1. EuB2S4 [P2_1/c]: r2SCAN meta-GGA (remark: the magnetic order is undecided) maximum local magnetic moment 6.85 Bohr magnetons, Js 0.63 T, energy change from FM to the most stable non-FM ordering 1 meV per magnetic atom
2. Sc6CoSb2 [P-62m]: r2SCAN meta-GGA maximum local magnetic moment 1.08 Bohr magnetons, Js 0.20 T, magnitude of the spin polarization at the Fermi level 39 %, energy change from FM to the most stable non-FM ordering 64 meV per magnetic atom
3. NiAs-type iron monoantimonide: r2SCAN meta-GGA maximum local magnetic moment 2.51 Bohr magnetons, Js 0.00 T, magnitude of the spin polarization at the Fermi level 0.00 %, energy change from FM to the most stable non-FM ordering -65 meV per magnetic atom
4. Y2Ni [C2/m]: r2SCAN meta-GGA (remark: the magnetic order is undecided) maximum local magnetic moment 0.09 Bohr magnetons, Js 0.08 T, magnitude of the spin polarization at the Fermi level 27 %
5. PbNb5Se8 [C2/m]: r2SCAN meta-GGA (remark: the magnetic order is undecided) maximum local magnetic moment 0.08 Bohr magnetons, Js 0.01 T, magnitude of the spin polarization at the Fermi level 10 %, energy change from FM to the most stable non-FM ordering 1 meV per magnetic atom
6. Heusler Ni2MnGe [Fm-3m]: r2SCAN meta-GGA maximum local magnetic moment 3.68 Bohr magnetons, Js 1.06 T, magnitude of the spin polarization at the Fermi level 22 %, energy change from FM to the most stable non-FM ordering 83 meV per magnetic atom
7. CoZrGe2 [P4/nmm]: r2SCAN+rVV10 maximum local magnetic moment 0.86 Bohr magnetons, Js 0.00 T, magnitude of the spin polarization at the Fermi level 0.00 %, energy change from FM to the most stable non-FM ordering -9 meV per magnetic atom
8. Al3Co4Fe [P4/mmm]: r2SCAN meta-GGA (remark: the magnetic order is undecided) maximum local magnetic moment 3.03 Bohr magnetons, Js 0.70 T, magnitude of the spin polarization at the Fermi level 45 %, energy change from FM to the most stable non-FM ordering 0.0 meV per magnetic atom